Compound  Symmetry  Case  Method  Remark  Result
orthorhombic lanthanum magnesium zinc sulfide (La2MgZnS5)  Cmc2_1, orthorhombic  holes  r²SCAN+SOC  -  peak relaxation-time-normalized power factor at 900 K 28 ×10¹⁰ W/(m K² s)
monoclinic SrY2Si2S8  Cc, monoclinic  electrons  r²SCAN+SOC  -  peak relaxation-time-normalized power factor at 300 K 7.8 ×10¹⁰ W/(m K² s); peak relaxation-time-normalized power factor at 600 K 7.8 ×10¹⁰ W/(m K² s); peak relaxation-time-normalized power factor at 900 K 7.7 ×10¹⁰ W/(m K² s)
GeSiSe3  C2/m  electrons  HSE06+SOC  -  peak relaxation-time-normalized power factor at 300 K 7.9 ×10¹⁰ W/(m K² s); peak relaxation-time-normalized power factor at 600 K 26 ×10¹⁰ W/(m K² s); peak relaxation-time-normalized power factor at 900 K 46 ×10¹⁰ W/(m K² s)
monoclinic Ag2In2GeSe6  Cc, monoclinic  holes  r²SCAN+SOC  The undoped crystal's own electrons and holes change the coefficient by 10 μV/K or more up to 10¹⁹ per cm³ at 900 K, and the second set's often at heavier doping and lower temperature too. Those values, of which some even have their sign reversed, hang on the gap, and on giving electrons and holes the same relaxation time. r2SCAN usually makes a gap too narrow. HSE06 gives these bands a gap of 1.34 eV  peak relaxation-time-normalized power factor at 300 K 6.0 ×10¹⁰ W/(m K² s); peak relaxation-time-normalized power factor at 600 K 15 ×10¹⁰ W/(m K² s); peak relaxation-time-normalized power factor at 900 K 23 ×10¹⁰ W/(m K² s)
Ga2O3  Pbcn  holes  HSE06+SOC  -  peak relaxation-time-normalized power factor at 300 K 41 ×10¹⁰ W/(m K² s); peak relaxation-time-normalized power factor at 600 K 51 ×10¹⁰ W/(m K² s); peak relaxation-time-normalized power factor at 900 K 51 ×10¹⁰ W/(m K² s)
hexagonal ordered WSe0.5S1.5  P-6m2, hexagonal  electrons  HSE06+SOC  -  peak relaxation-time-normalized power factor at 300 K 15 ×10¹⁰ W/(m K² s); peak relaxation-time-normalized power factor at 600 K 43 ×10¹⁰ W/(m K² s); peak relaxation-time-normalized power factor at 900 K 72 ×10¹⁰ W/(m K² s)
monoclinic Y4Al2O9  -  holes  HSE06+SOC  The holes are so heavy that they may hop rather than move in bands, which the calculation assumes  peak relaxation-time-normalized power factor at 300 K 8.6 ×10¹⁰ W/(m K² s); peak relaxation-time-normalized power factor at 600 K 9.5 ×10¹⁰ W/(m K² s); peak relaxation-time-normalized power factor at 900 K 9.2 ×10¹⁰ W/(m K² s)
orthorhombic rubidium cadmium gold sulfide (RbCdAuS2)  Pcca, orthorhombic  holes  r²SCAN+SOC  -  maximum PF/τ at 600 K with a Seebeck coefficient of at least 100 μV/K in magnitude 13 ×10¹⁰ W/(m K² s)
rhombohedral thallium dysprosium sulfide (TlDyS2)  R-3m, rhombohedral  electrons  HSE  -  peak relaxation-time-normalized power factor at 300 K 14 ×10¹⁰ W/(m K² s); peak relaxation-time-normalized power factor at 600 K 45 ×10¹⁰ W/(m K² s); peak relaxation-time-normalized power factor at 900 K 86 ×10¹⁰ W/(m K² s)
triclinic Sr2V2O7  -  holes  r²SCAN+SOC  The holes are so heavy that they may hop rather than move in bands, which the calculation assumes  peak relaxation-time-normalized power factor at 600 K 3.6 ×10¹⁰ W/(m K² s); peak relaxation-time-normalized power factor at 900 K 3.9 ×10¹⁰ W/(m K² s)
trigonal Ge2Sb2Se5  P-3m1, trigonal  electrons  HSE06+SOC  -  peak relaxation-time-normalized power factor at 600 K 44 ×10¹⁰ W/(m K² s); peak relaxation-time-normalized power factor at 900 K 73 ×10¹⁰ W/(m K² s)